DFT results

Within HSE06 on r2SCAN+rVV10 geometries, layered hexagonal (held flat) Al₀.₇₅Sc₀.₂₅N with O on 6.25% of anion sites and compensating vacancies on 2.08% of cation sites (film constrained in plane to the (0001) net of the wurtzite phase, equibiaxial strain 0%, alloy modeled by one Al₃₅Sc₁₂N₄₅O₃ SQS) (remark: this method missed its lab check) is found to have a calculated bandgap energy (counting any defect levels) of 3.08 eV.